First-principles data

crystal  symmetry  system  functional  remark  result  observed
AgCsO  Cmcm  -  HSE06  -  calculated lowest direct band-gap energy E$_{dir}$ 2.541 eV  -
NaLiHg  P-6m2  on the lattice of NaAuHg  RPBE  without LO-TO splitting  top zone-centre optical mode 302 cm⁻¹  -
AlB2-type NbB$_{2}$  P6/mmm  [1$\bar{1}$00] axis strained uniaxially by +0.5%  r2SCAN  -  calculated band gap 0.0 eV  unstrained NbB2 (AlB2 type, P6/mmm): band gap 0 eV (a metal, no gap)
AlGa$_{6}$InN$_{8}$  Pm  biaxially strained by -1% in the (010) plane  r2SCAN  -  strain energy 2.811 meV per atom; half-trace of the in-plane stress tensor (compression negative) -3.864 GPa  -
SrMgSe2  R-3m  +1.5% biaxial strain in the (0001) plane  PBEsol  -  ε$_{⊥}$ (normal to the (0001) plane) -1.142 %  -
La-123 (Cu$_{3}$LaBa$_{2}$O$_{7}$)  -  biaxially strained by +1.5% in the (001) plane  PBEsol  -  calculated band gap 0.0 eV  -
InGa2AlSe4  P3m1  +1% biaxial strain in the (0001) plane  PET-MAD-S 1.6+D3(BJ) (machine-learned potential)  -  mean atomic volume 26 Å3/atom  -
PbO  -  sheet  PBE  -  valence band maximum below the vacuum level 4.5 eV  -